First-principles data

## TiO$_{2}$(101) (anatase, clean surface), Xe atom (no bond to the surface) of reacted XeF2 (split into Xe (with no bond to the surface) and 2 × F (on Ti)), coverage 0.86 per nm²
r2SCAN on r2SCAN+rVV10 geometries results
remark: other products may be lower
Bader charge on Xe in the ground state: 0.02 e
Bader charge on core-ionised Xe, counting the hole's positive charge: 0.98 e
gain in QTAIM electron population of the adsorbate due to the core hole (exaggerates the charge transfer): 0.11